First-principles data

wurtzite AlN (P63mc), Li on Al's site next to Li on Al's site, charge -1, spin 1/2, about C1 symmetry, nucleus: N with 1 N at 1.40 Å, 2 Al at 1.93 to 1.94 Å and 1 Li at 2.03 Å, 1.4 Å from the atom with the most spin / HSE (remark: the ground state is unsure) / a_iso(¹⁴N) 15.5 MHz / ¹⁴N anisotropic hyperfine constant b (A∥ = a + 2b) 19.9 MHz / Voronoi atomic spin population ρ 0.381 electrons / integrated s spin density inside the atomic PAW sphere 0.010 electrons / l = 1 component of the spin population in the atom's PAW sphere 0.249 electrons
wurtzite GaN (P63mc), Ca on Ga's site next to F on N's site, charge 0, spin 1/2, about C1 symmetry, nucleus: N with 4 Ga at 1.93 to 1.96 Å, 1.96 Å from the atom with the most spin, the lower in isotropic coupling's size of 2 such / HSE (remark: this charge is never the stable one) / a_iso(¹⁴N) 36.8 MHz / ¹⁴N anisotropic hyperfine constant b (A∥ = a + 2b) 3.81 MHz / e²Qq/h (¹⁴N) 0.18 MHz / asymmetry parameter η 0.81 / Voronoi atomic spin population ρ 0.086 electrons / integrated s spin density inside the atomic PAW sphere 0.012 electrons
Si2N2O (Cmc21), phosphorus-phosphorus pair (PSi–PSi), charge +1, spin 1/2, about C1 symmetry, nucleus: N with 1 P at 1.67 Å and 2 Si at 1.75 Å, 1.67 Å from the atom with the most spin / PBEsol on HSE06 geometries (remark: this charge is never the stable one) / a_iso(¹⁴N) 29.8 MHz / ¹⁴N anisotropic hyperfine constant b (A∥ = a + 2b) 3.30 MHz / e²Qq/h (¹⁴N) -2.71 MHz / Voronoi atomic spin population ρ 0.069 electrons
h-BN, vacancy-silicon pair (VN–SiB), at the measured lattice, charge -1, spin 1/2, about C2 symmetry, nucleus: N with 2 B at 1.42 to 1.43 Å and 1 Si at 1.86 Å, 1.86 Å from the atom with the most spin, mean of 2 alike / HSE / a_iso(¹⁴N) 7.35 MHz / ¹⁴N anisotropic hyperfine constant b (A∥ = a + 2b) 1.02 MHz / e²Qq/h (¹⁴N) -0.54 MHz / asymmetry parameter η 0.58 / Voronoi atomic spin population ρ 0.023 electrons / integrated s spin density inside the atomic PAW sphere 0.002 electrons
β-Si3N4 (P63/m), bismuth atom occupying a silicon lattice site (BiSi), charge -2, spin 1/2, about Cs symmetry, nucleus: N with 3 Si at 1.73 to 1.77 Å, 3.06 Å from the atom with the most spin, mean of 2 alike / DD-PBE0 on HSE06 geometries / a_iso(¹⁴N) 6.27 MHz / ¹⁴N anisotropic hyperfine constant b (A∥ = a + 2b) 1.22 MHz / e²Qq/h (¹⁴N) -2.28 MHz / Voronoi atomic spin population ρ 0.037 electrons
bixbyite In2O3 (Ia-3), vacancy-nitrogen pair (VIn–NO), charge +1, spin 1/2, on the In site with 6 O at a mean 2.19 Å, about C1 symmetry, nucleus: N with 2 O at 1.36 to 1.37 Å, part of the defect and with the most spin / PBEsol on HSE06 geometries (remark: this charge is never the stable one) / a_iso(¹⁴N) 28.8 MHz / ¹⁴N anisotropic hyperfine constant b (A∥ = a + 2b) 34.5 MHz / e²Qq/h (¹⁴N) 4.61 MHz / Voronoi atomic spin population ρ 0.583 electrons
MgO, nitrogen-lithium pair (NO–LiMg), charge +3, spin 1/2, about Cs symmetry, nucleus: N with 2 O at 1.36 Å, 1 Li at 1.86 Å and 3 Mg at 2.34 to 2.46 Å, part of the defect and with the most spin / DD-PBE0 on HSE06 geometries / a_iso(¹⁴N) 42.7 MHz / ¹⁴N anisotropic hyperfine constant b (A∥ = a + 2b) 39.3 MHz / e²Qq/h (¹⁴N) 4.91 MHz / Voronoi atomic spin population ρ 0.605 electrons
Ge, nitrogen-aluminum pair (NGe–AlGe), at the measured lattice, charge -1, spin 1/2, about Cs symmetry, nucleus: N with 1 Al at 1.90 Å and 2 Ge at 1.94 to 1.95 Å, part of the defect, 2.87 Å from the atom with the most spin / DD-PBE0 on HSE06 geometries (remark: this charge is never the stable one) / a_iso(¹⁴N) 48.6 MHz / ¹⁴N anisotropic hyperfine constant b (A∥ = a + 2b) 4.99 MHz / Voronoi atomic spin population ρ 0.126 electrons